Hf3ZrTi2S4Se8 (No. 1) by HSE06+D3(BJ) (remark: doubtful: it includes the strain energy of another functional's geometry) → mixing enthalpy with respect to C2/m Hf2TiS2Se4 and C2/m Zr2TiS2Se4 0.305 meV per atom